DFT results

When AlCu3Ti2(10-10) surface in No. 194 (d_slab = 12.8 Å) is calculated with PBEsol, the specific surface energy is 2.02 J m-2.

We ran r²SCAN on BaIn6Pt4(001) surface in No. 121 (d_slab = 14.9 Å) and found that its ⟨dNN⟩ is 2.719 Å, its extent of the slab's atomic coordinates along the surface normal is 14.10 Å and its minimum interatomic distance is 2.613 Å.

We ran HSE06 on Pt4RhV5(101) surface in No. 123 (d_slab = 10.6 Å) (remark: doubtful: it includes the strain energy of another functional's geometry) and found that its specific surface energy is 2.73 J m-2.

We ran r²SCAN on the Al(Fe) defect (next to 2 Fe and 10 Pt) in Fe3Pt5 in No. 10 (1-in-12 replacement) and found that its DOS within ~0.4 eV of EF is 0.598 states/eV per atom, its degree of spin polarisation around EF is 1.56 %, its M_tot per cell is 4.168 Bohr magnetons and its maximum local spin moment is 3.501 Bohr magnetons.

We ran MACE-MPA-0 (machine-learned potential) on the Cl(S) defect (site 3 of 3) in S3Te2Zn5 in No. 160 (1-in-12 replacement) and found that its substitution energy E_sub is 0.28 eV.

When the V(Nb)⁰ defect in Cu4Nb4Si4Ta in No. 87 (supercell of 26 atoms) is calculated with LDA, the DOS within ~0.4 eV of EF is 0.426 states/eV per atom.

When Br5Cs2Ni(100) surface in No. 107 (d_slab = 11.3 Å) is calculated with r2SCAN+rVV10 (remark: doubtful: it includes the strain energy of another functional's geometry), the specific surface energy is 0.20 J m-2.

When the V(Ru)⁰ defect in CHf2Ru6 in No. 225 (supercell of 36 atoms) is calculated with TM, the DOS within ~0.4 eV of EF is 0.938 states/eV per atom.

When In3La3Pt2Rh in No. 189 is calculated with PBEsol, the formation enthalpy is -0.90 eV atom⁻¹.

When Pd2Pt7 in No. 162 is calculated with PBEsol, the atomic volume is 14.9 Å3/atom.

We ran SOGGA on CuHfPdPt(100) surface in No. 119 (d_slab = 5.9 Å) (remark: doubtful: it includes the strain energy of another functional's geometry) and found that its specific surface energy is 2.48 J m-2.

When the Bi(Sc) defect in C3Sc4 in No. 220 (1-in-16 replacement) is calculated with PBEsol, the substitution energy E_sub is 3.96 eV.